1. Mg₂ZnCd₂HgTe₆ (Cm): HSE06 energy of mixing from Mg3Cd2HgTe6 and Zn3Cd2HgTe6 in the Cm structure 3.092 meV/atom